First-principles data

| Compound | Space group | Method | Result |
|---|---|---|---|
| BiCd₄O(BO₃)₃ | Cm | r²SCAN+rVV10 | density 6.50 g/cm3; decomposition energy (negative if stable) 2 meV per atom; cohesive energy 4.95 eV per atom |
| Zn16Hf15VO48 | P1 | DFT-r2SCAN | density 8.13 g/cm3; decomposition energy (negative if stable) 74 meV per atom; cohesive energy 6.07 eV per atom |
| GeAs2Se4 | R-3m | optB86b-vdW | density 5.61 g/cm3; decomposition energy (negative if stable) 4 meV per atom |
| Hg₄MnTe₄Se | I4̄ | DFT-PBEsol | density 7.48 g/cm3; decomposition energy (negative if stable) 80 meV per atom; D(EF) 0.01 per eV per atom |